r2SCAN ΔSCF gives a Ga atom (neighbours O at 1.81, 1.83, 1.86 and 1.88 Å; nearest metal In at 2.91 Å) in a-InGaZnO4 cooled at a rate of 3 × 10¹² K/s (defect-free, melt-quenched sample 2) (remark: not checked against measurements; a learned potential made the glass) a Ga 2p chemical shift in binding energy, referenced to the average of all Ga sites in the defect-free film of -0.23 eV.